alpha-quartz silica, shear strain of +2.4% between the [11-20] and [0001] directions by Vashishta (force field) => E_strain 0.723 meV atom⁻¹, shear stress σ_s 0.761 GPa